[rev-vdW-DF2] transition state of hydrogen in-diffusion at the silicon-terminated NiSi2(111) surface, θ_H = 2.0 atoms/nm², between the lowest energy minima in the depth ranges 0–2.58 Å and 2.58–5.16 Å: perpendicular height of hydrogen measured from the outermost atoms of the clean surface = -4.73 Å, nearest H–Si separation = 1.73 Å, nearest H–Ni separation = 1.97 Å, Bader effective charge of H = -0.44 e